{"compound": "Sr2Ni2Sn2N", "space_group": "C2/m", "system": "(010) surface, 10.4 Å film", "method": "DFT (r2SCAN)", "average nearest-neighbor distance [Å]": 2.219, "height difference between the highest and lowest nuclei in the film [Å]": 8.542, "shortest interatomic distance [Å]": 1.699}
{"compound": "MgCdZn2Se4", "space_group": "Cm, no. 8", "system": "(010) surface, 4.1-Å-thick slab", "method": "HISS", "calculated bandgap energy [eV]": 3.72}
{"compound": "Ir2Ni", "space_group": "Immm, no. 71", "system": "(001) surface, 11.7-Å-thick slab", "method": "EV93", "workfunction [eV]": 4.04}
{"compound": "Sc4Ag2InAl", "space_group": "R-3m", "system": "(10-10) surface, 7.0 Å film", "method": "DFT (LDA)", "workfunction [eV]": 3.81}
{"compound": "Tl2GeF6", "space_group": "P-3m1", "system": "(11-20) surface, 5.8 Å film", "method": "DFT-PBEsol", "ionization energy [eV]": 7.55}
{"compound": "stannite Cu2CdSnS4", "space_group": "I-42m, no. 121", "system": "bismuth substitutional on copper (Bi_Cu), 1 out of 8", "method": "DFT (r2SCAN)", "calculated widest band gap in the vicinity of the Fermi level [eV]": 0.382, "calculated E_LUMO − E_HOMO [eV]": 0.382, "experiment": "undoped Cu2CdSnS4 (stannite, I-42m): band gap 1.24 eV (300 K, direct, average or recommended value)"}
{"compound": "Cs2LiSb", "space_group": "Cmcm, no. 63", "method": "revTPSS", "formation energy from the elements [eV/atom]": -0.50}
{"compound": "TaCo2Al", "space_group": "Fm-3m, no. 225", "system": "yttrium substitutional on tantalum (Y_Ta), 1 out of 8", "method": "DFT-PBEsol", "lattice parameter along the a axis [Å]": 5.920, "average distance from the impurity site to the 8 nearest atoms [Å]": 2.679, "relative variation of the volume per atom [%]": 1.604}
{"compound": "Mo3Al8", "space_group": "C2/m, no. 12", "system": "vanadium substitutional on molybdenum (11-fold site), 1 out of 9", "method": "hybrid DFT (HSE06)", "ΔE_sub [eV]": 0.74}
{"compound": "GaAl6P6As", "space_group": "R3m, no. 160", "system": "neutral vacant phosphorus site (Va_P) (site 2 of 6), 42-atom supercell", "method": "DFT (r2SCAN)", "remark": "doubtful: the moment doesn't fit the electron count, so bands are partly filled on this k-mesh", "total spin moment per cell [Bohr magnetons]": 0.875, "largest atomic spin magnetic moment [Bohr magnetons]": 0.096}
{"compound": "PdNi4", "space_group": "C2/m, no. 12", "method": "DFT-PBEsol", "net magnetic moment μ [μB per atom]": 0.57}
{"compound": "Mg6Ag5Sn", "space_group": "C2/m, no. 12", "system": "neutral vacant silver site (Va_Ag) (site 3 of 3), 24-atom supercell", "method": "hybrid DFT (HSE06)", "D(E) averaged from about 0.4 eV below to about 0.4 eV above EF [states/eV per atom]": 0.255}
{"compound": "Nb2Mn3Pt", "space_group": "R-3m, no. 166", "system": "gold substitutional on platinum (Au_Pt), 1 out of 4", "method": "mBEEF", "D(E) averaged from about 0.4 eV below to about 0.4 eV above EF [states/eV per atom]": 0.920}
{"compound": "HfFe5", "space_group": "F-43m, no. 216", "method": "DFT-PBEsol", "volume per atom [Å^3/atom]": 12.5}
{"compound": "Y3CoAlS7", "space_group": "P63, no. 173", "method": "DFT (r2SCAN)", "calculated E_LUMO − E_HOMO [eV]": 0.000}
{"compound": "In2AlAs3", "space_group": "C2", "system": "(100) surface, 18.9 Å film", "method": "DFT (r2SCAN)", "calculated bandgap energy [eV]": 1.18}
{"compound": "TaTiCo4Al10", "space_group": "C2/m", "method": "hybrid DFT (HSE06)", "volume per atom [Å^3/atom]": 13.8}
{"compound": "Cu8Al3", "space_group": "C2/m, no. 12", "method": "DFT (r2SCAN)", "shortest interatomic distance [Å]": 2.542}
{"compound": "PtCu2Al", "space_group": "F-43m, no. 216", "system": "(110) surface, 8.4-Å-thick slab", "method": "hybrid DFT (HSE06)", "workfunction [eV]": 4.85}
{"compound": "TaW3Si8", "space_group": "C2/m, no. 12", "system": "(001) surface, 4.0-Å-thick slab", "method": "PET-OMat-S (machine-learned potential)", "surface energy [J/m²]": 2.19}
{"compound": "FrPbCO3F", "space_group": "P-6m2, no. 187", "system": "(11-20) surface, 10.8-Å-thick slab", "method": "hybrid DFT (HSE06)", "ionization energy [eV]": 6.13}
{"compound": "ordered Mg0.5Hg0.5S", "system": "thin film exposing the (010) face, approximately 9 Å thick, indexed in the ordered unit cell, with Pb on the outermost Hg sites", "method": "DFT-PBEsol", "ionization energy [eV]": 6.32}
{"compound": "Mg3CdZn2Se6", "space_group": "Cm", "system": "neutral Mg vacancy (site 2 of 3), 36-atom cell", "method": "DFT (r2SCAN)", "remark": "doubtful: the moment doesn't fit the electron count, so bands are partly filled on this k-mesh", "total spin moment per cell [Bohr magnetons]": 1.805, "largest atomic spin magnetic moment [Bohr magnetons]": 0.307}
{"compound": "Hg3ZnSeTe3", "space_group": "Pmm2, no. 25", "method": "hybrid DFT (HSE06)", "calculated bandgap energy [eV]": 0.30}
{"compound": "Si6CGe5", "space_group": "Pm, no. 6", "method": "rev-vdW-DF2", "D(E) averaged from about 0.4 eV below to about 0.4 eV above EF [states/eV per atom]": 0.087}
{"compound": "SrTaIr2Al", "space_group": "I-4m2, no. 119", "system": "zinc substitutional on aluminum (Zn_Al), 1 out of 5", "method": "HSEsol", "D(E) averaged from about 0.4 eV below to about 0.4 eV above EF [states/eV per atom]": 0.517}
{"compound": "WPt8", "space_group": "I4/mmm, no. 139", "system": "silver substitutional on platinum (Ag_Pt) (next to 10 Pt and 2 W), 1 out of 24", "method": "r2SCAN+SOC", "remark": "doubtful: it includes the strain energy of another functional's geometry", "ΔE_sub [eV]": 0.59}
{"compound": "Cr2NbMoN4", "space_group": "P3m1", "method": "DFT (r2SCAN)", "lattice parameter along the a axis [Å]": 2.798, "c lattice constant [Å]": 10.88}
{"compound": "LiZn2GaO4", "space_group": "I-42m", "system": "Al substituting for Zn, 1 in 8", "method": "DFT (r2SCAN)", "lattice parameter along the a axis [Å]": 4.511, "c lattice constant [Å]": 8.866, "average distance from the impurity site to the 4 nearest atoms [Å]": 1.791, "relative variation of the volume per atom [%]": 0.091}
{"compound": "HfGeO4", "space_group": "P4/nbm, no. 125", "method": "DFT-PBEsol", "remark": "doubtful: two programs disagree under PBEsol", "n(193 nm)": 2.877, "extinction coefficient k at 193 nm": 0.831}
{"compound": "NbNi2Si2", "space_group": "I4/mmm, no. 139", "system": "copper substitutional on nickel (Cu_Ni), 1 out of 10", "method": "DFT (LDA)", "remark": "doubtful: it includes the strain energy of another functional's geometry", "ΔE_sub [eV]": 0.83}
{"compound": "AuCNS", "space_group": "C2/c, no. 15", "method": "DFT (r2SCAN)", "remark": "doubtful", "hole effective mass (harmonic mean over directions) [m_e]": 1.862}